monoclinic HfO2 [P21/c], Ba on Hf's site next to Sn on Hf's site, charge -1, spin 1/2, about C1 symmetry, nucleus: Hf with 7 O at 2.02 to 2.32 Å, 2.11 Å from the atom with the most spin by HSE06 (remark: the isotropic part lacks core polarization) => ¹⁷⁷Hf Fermi contact hyperfine interaction -9.12 MHz, dipolar ¹⁷⁷Hf hyperfine coupling constant T (A∥ = a_iso + 2T) 0.91 MHz
α-Al2O3 [R-3c], interstitial Ir, charge 0, spin 1/2, about C1 symmetry, nucleus: Al with 5 O at 1.80 to 2.02 Å, 2.4 Å from the atom with the most spin by PBEsol on HSE06 geometries (remark: this charge is never the stable one) => Voronoi spin population of the atom -0.007 electrons
ZrO2 [P42/nmc, tetragonal], tetragonal phase, pulled along [100] with every other stress component zero by r2SCAN => true stress σ at a tensile strain of 1% 2.31 GPa
oxygen vacancy (V_O) in amorphous indium niobium oxide with In:Nb = 5:1, E_F at the CBM, referenced to ½O2 by DD-PBE0 (remark: a learned potential made the glass; not checked against measurements; single trapped electrons weren't searched, and may be lower in hybrids; some of its traps are shallow in r2SCAN, and may ionise in a larger cell; at some sites another trap is over 1 eV lower) => formation energy standard deviation among defect sites, charge 0 0.64 eV
wurtzite-type GaN with zinc substituted on 12.5% and germanium on 12.5% of the cation sites, cell relaxed to zero stress, single Ga36Zn6Ge6N48 SQS, lowest-energy polarization inversion path found with no imposed uniformity, 48 f.u. by PBEsol (remark: not checked against measurements) => polarization switching barrier 103.7 meV per formula unit
low-cristobalite SiO2(101) (single-silanol coverage: 4.9 nm⁻²), band of the bend of CH bonded to two C and Hf (mixed with the C-C stretch of CH bonded to two C and Hf; the 2nd highest in wavenumber of 7 such; 2 modes per cell) at the reacting site after the step O-H* + Hf(MeCp)2Me(OMe) → O-Hf(MeCp)Me(OMe)* + MeCpH, lateral cell size 1.6 nm² by rev-vdW-DF2 (remark: not checked against measurements; the product may have lower forms) => infrared band strength per cell for out-of-plane polarisation 0.2 km/mol
antiferrodistortive SrTiO3, Ni at the Ti position (NiTi), net magnetization 0 μB (q = 0), 1 μB (q = -1) by r2SCAN (remark: one charge is never the lowest (negative U); depends on the cell's size; may include a distortion of the host itself) => total mass-weighted distortion ΔQ (0/-1) 1.85 amu^½ Å, largest atom displacement on changing charge state, 0/-1 0.13 angstrom
interstitial oxygen near the interface between amorphous HfO2 and monolayer WSe2, 0.2 Å into the monolayer WSe2 from interface 1, bonded to 1 Hf + 1 Se at charge 0, bonded to 3 Hf at charge -2 by TASK (remark: one site in one model; a metastable level in HSE06; the same calculation in HSE06 missed its lab check) => (0/-1) charge transition level above the VBM of monolayer WSe2 1.31 eV
Pb2ZrTiO6 [R3m, rhombohedral], Mn at the Zr position (MnZr) by DD-RSH-CAM (remark: a further charge may be stable; this method missed its lab check) => maximum stable charge state 3 e
bilayer of HfSSe (S-Hf-Se from the bottom) in AbC BcA stacking, stacking listed bottom to top, anions in uppercase by LDA (remark: not checked against measurements) => energy difference ΔE from the AbC AbC configuration 38.52 meV per unit cell, interlayer separation measured between the facing planes of atoms 3.034 angstrom, electrostatic potential step Δφ across the slab (vacuum above minus below) -127.9 mV, interlayer shear phonon frequency with the layers treated as rigid 8.0 cm^-1, rigid-layer compressional mode frequency 28.4 cm^-1
first transition state in the aqueous cleavage of the Si-Si bond of SiH(SiH3)F-SiH3 (a cluster model of silicon) by water (helped by H3PO4), 3 further explicit waters, etchant at 1 mol/L, associative path; at this point: Si-O forms and H transfer by B3LYP-D4/C-PCM => r(Si–Si_leaving) 2.347 angstrom, magnitude of the imaginary wavenumber 140 cm^-1, Si-O distance (forming bond) 2.119 angstrom, angle between the incoming and leaving groups at the reaction center 84 °
reaction Ni(tmeda)Cl2* → Ni(tmeda)Cl* + Cl* on Al/Ni-terminated NiAl(110) precovered with 7.3 CH3 per nm², 1.64 nm² cell, tmeda: tetramethylethylenediamine by harmonic transition-state theory on RPBE//rev-vdW-DF2 (remark: only an estimate, as no saddle converged; may be too fast, as any rise to the separated fragments isn't counted; may be bound too weakly, as this method favours another spin; the reactant is unbound in this method, so this means little) => log10 of the forward rate constant in s⁻¹ at 200 °C 10.6, log10 of the forward rate constant in s⁻¹ at 300 °C 11.0, log10 of the forward rate constant in s⁻¹ at 400 °C 11.3